Simulation summary

intermetallic Co2Ag (I4/mmm), (001)-plane biaxial strain: -3.6% | PBEsol | strain along the (001) plane normal 4.982 %
intermetallic ZrTiPd2Sn2 (P-4m2), under 6 GPa pressure | PET-MAD-S 1.6 (machine-learned potential) | V/N 20 A^3/atom
Ni2SSe (P-6m2) | r²SCAN+rVV10 | ΔE_f -0.3 eV/atom
CGe3 (P3m1) | PBEsol | frequency of the lowest Γ-point optical mode (negative values denote imaginary frequencies) 49.61 cm^-1
tantalum tungsten molybdenum phosphide TaWMo2P4 (Pmm2) | LDA (remark: doubtful: it includes the strain energy of another functional's geometry) | ΔE_f -0.8 eV/atom
cadmium indium scandium oxide Cd2In3ScO8 (R-3m) | LAK | calculated band-gap energy 2.2 eV
GaBPSb (R3m) | PBE (remark: without LO-TO splitting) | highest Γ-point phonon frequency 821 cm^-1
PbSnC2 (P-4m2) | LDA (remark: without LO-TO splitting) | highest Γ-point phonon frequency 594 cm^-1
Mn2SeTe (R3m), spins antiparallel between neighbouring (0001) planes | LDA | total magnetic moment per atom 0.0 μB per atom
GeO6Si2 (C2) | LDA | average electron effective mass 0.59 m_0
scandium indium nitride Sc4InN5 (R-3m) | PW91 | harmonic mean of the directional hole effective masses 0.394 m_0
Na4Br3Cl (Pm-3m), at 1 GPa | PET-OMAD-S+D3(BJ) (machine-learned potential) | V/N 23 A^3/atom